First-principles data

Task: estimate the r²SCAN+rVV10 result for SbTeSe (C2/m).
Answer: Bader partial charge averaged over Sb sites 0.81 e, Bader partial charge averaged over Te sites -0.19 e and Bader partial charge averaged over Se sites -0.62 e